Ta8Tc (space group I4/mmm) was studied in r²SCAN, where its average net Bader charge per Ta atom equals 0.14 e and its average net Bader charge per Tc atom equals -1.12 e.
Within r²SCAN, H6 Ra1 Si1 (space group R3̄m, no. 166) is found to have an average net Bader charge per Ra atom of 1.54 e, an average net Bader charge per Si atom of 2.81 e and an average net Bader charge per H atom of -0.72 e.